DFT results

N2 Os1 Tc3 (P3m1) / r2SCAN meta-GGA / density 12.70 g/cm³ / cohesive energy 6.05 eV/atom / states at Fermi level 0.716 per eV per atom